{"compound": "TaTi₂Ge₂", "space_group": "P4/mbm", "method": "HSE06", "E_f [eV atom⁻¹]": -0.69}
{"compound": "half-Heusler RuZrSb", "method": "r²SCAN", "E_f [eV atom⁻¹]": -0.67}